DFT results

ordered InTe0.5Se0.25S0.25 (space group Pm), sheet, 1 layer / PBEsol+D3(BJ) (remark: doubtful) / IP: 5.2 eV
ordered AlP0.6As0.4 (space group Imm2), (100) facet, 7.9 Å film / r2SCAN meta-GGA / IP: 5.9 eV
TiO2 (space group P3121), phosphorus dopant on an oxygen site, 1 in 18 / r2SCAN meta-GGA (remark: doubtful: it includes the strain energy of another functional's geometry) / energy of substitution: 5.7 eV
GeSb2Te4 (space group R3m), sulfur dopant on a tellurium site (next to 3 Sb), 1 in 16 / r2SCANh / computed largest energy gap near the Fermi level: 0.533 eV / computed HOMO-LUMO gap: 0.533 eV